Simulation summary

Within r2SCAN with HSE06 band edges, a $\mathrm{O_{i}}$ center in diamond-cubic germanium (remark: a further charge may be stable; a lower state may be missing; this method missed its lab check) is found to have an only stable charge of 0.00 e. Within HSE06 hybrid DFT, the $\mathrm{v_{Ga}}$–$\mathrm{N_{O}}$ complex in β-gallium oxide (C2/m, monoclinic) (charge +3, spin 1/2, on the Ga site with 4 O at a mean 1.84 Å and the O site with 3 Ga at a mean 1.91 Å, about Cs symmetry, nucleus: O with 1 N at 1.32 Å, 1.32 Å from the atom with the most spin) is found to have an isotropic ¹⁷O hyperfine coupling a of -33.6 MHz, an axial ¹⁷O hyperfine coupling b (A∥ = a + 2b) of -28.7 MHz, a quadrupole coupling eQVzz/h of ¹⁷O of -14.6 MHz, a field-gradient asymmetry η of 0.21, a net spin on the atom (in its Voronoi cell) of 0.144 electrons and a net s spin on the atom (in its PAW sphere) of 0.004 electrons. Within r2SCAN on r2SCAN+rVV10 geometries, an O atom (in C7H12HfNO; bonded to H and Hf, and to Hf of the surface) of the adsorbed product of the step O-Hf(C5H5)(NMe2)2* + H2O → O-Hf(C5H5)(NMe2)(OH)* + HNMe2 (earlier: HfCp(NMe2)3 binds at O-H and loses NMe2 as HNMe2) on monoclinic HfO$_2$($\bar{1}$11) hydroxylated to 2.3 bridged and 2.3 terminal OH groups/nm² (adsorbate coverage of 0.76 per nm²) (remark: the product may have lower forms) is found to have a Bader charge of O (ground state) of -1.30 e, a Bader charge of O (with the core hole, counting its charge) of -0.98 e and an adsorbate's gain of Bader electrons with the core hole (which overstates the charge transfer) of 0.21. La$_3$Ir$_2$ (R$\bar{3}$, rhombohedral) (at the r2SCAN equilibrium geometry) was studied in HSE06 + Boltzmann transport with a constant mean free path (remark: the same calculation in r2SCAN missed its lab check; the structure isn't fully relaxed), where its apparent carrier density from the size of the mean Hall coefficient at 295 K equals 0.948 ×10²² cm⁻³ and its Hall mobility at 295 K per nm of mean free path equals 2.14 cm²/(V s). a single Au atom on free-standing graphene with a one-ring six-atom hole (as adsorbed) was studied in r2SCAN+rVV10, where its Bader charge of Au equals 0.41 e, its Hirshfeld moment of Au equals 0.04 μB, its net spin moment equals 1 μB and its shortest Au-C distance equals 1.96 Å. the aqueous cleavage of the Si-B bond of Si(OH)3-BH3⁻ (a cluster model of boron-doped silicon) by OH⁻ (reactants plus 3 explicit H2O, etchant conc. 1 M, dissociative mechanism) was studied in DLPNO-CCSD(T)/CBS//B3LYP-D4 plus ωB97M-V/SMD solvation (remark: this method missed its lab check; continuum solvation is poor at so high a charge), where its Gibbs energy barrier at 25 °C (largest rise from the reactants or any minimum reached first) equals 140.3 kJ/mol and its log10 of the Eyring rate per bond in s⁻¹ (25 °C, 1 mol/L of etchant) equals -11.8. An In atom (neighbours O at 2.09, 2.18, 2.20 and 2.42 Å; nearest metal Ga at 3.09 Å; 2.07 Å from the defect) with the most spin in its sphere at an O vacancy (charge +1; the missing O was bonded to 1 In and 2 Ga; nearest metals In at 2.1 Å, Ga at 2.3 Å, Ga at 2.4 Å, In at 3.1 Å and Ga at 3.5 Å) in amorphous InGaO_x (In/Ga = 1/2) was studied in HSE06 on r2SCAN geometries (remark: not checked against measurements; a learned potential made the glass; this method's Ga and In couplings were 30 to 70% too small in two measured radicals; the isotropic part lacks core polarization; this form is never the stable one in HSE06), where its isotropic ¹¹⁵In hyperfine coupling equals 6527 MHz, its principal ¹¹⁵In hyperfine value (smallest in size) equals 6437 MHz, its principal ¹¹⁵In hyperfine value (middle in size) equals 6442 MHz and its principal ¹¹⁵In hyperfine value (largest in size) equals 6703 MHz. A Si atom (bonded to 3 O at 1.60 to 1.85 Å and 1 C at 1.82 Å; 2.7 Å from the defect's centre; 0.6 Å into the amorphous SiO2 from the interface) at an O vacancy (charge +1; spin moment 1 μB; 0.6 Å into the amorphous SiO2 from the interface) in a stack of SiO$_2$ layer on the 4H-SiC(11$\bar{2}$0) surface was studied in HSE06 ΔSCF (remark: atoms' shifts narrowly missed their lab check; one small model of the interface; the mean of any spin-split line; the frozen core made Si's shifts 12% too large in test molecules), where its core-level Si 2p binding-energy shift (relative to the same atom without the defect) equals 1.37 eV. The etch step (*Si)2(*SiCl)SiCl + NH3(g) → (*Si)2(*SiCl)Si(NH2) + HCl(g) (NH3 replacing Cl) on Si(100)-2×1 with the dangling bond of every dimer atom saturated by one Cl (simulation box with 1.18 nm² in-plane area) was studied in r2SCAN+rVV10, where its zero-point correction to the adsorption energy before reaction equals 0.08 eV and its zero-point correction to the reaction energy (from the separated reactants to the separated products) equals -0.09 eV. Sn-substituted RuAl(100) (Al-terminated, one Al → Sn, site depth 5.8 Å) was studied in RPBE on rescaled rev-vdW-DF2 geometries (remark: the same calculation in rev-vdW-DF2 missed its lab check on pure metals), where its substitution energy (Sn taken from solid α-Sn, Al returned to solid Al) equals 1.42 eV. Ta(NMe2)5 adsorbed on a free monolayer of MoS2 (coverage 0.72 per nm², intact) was studied in rev-vdW-DF2//r2SCAN+rVV10 (remark: not checked against measurements), where its adsorption energy (negative if bound) equals -0.77 eV. A Cl atom (in Cl2P; bonded to P; one of 2 alike) of reacted PCl3 (split into Cl2P (on O) and HCl (with H from the slab, with no bond to the surface)) on amorphous Al2O3 with 7.2 OH per nm² (coverage 0.90 per nm²) was studied in PBEsol ΔSCF on r2SCAN+rVV10 geometries (remark: not checked against measurements; one small patch, and a learned potential made the glass; the surface is metastable, as it has a lower form; other products may be lower), where its core-level Cl 2p3/2 binding-energy shift (relative to Cl bonded to P in gaseous PCl3) equals -2.06 eV.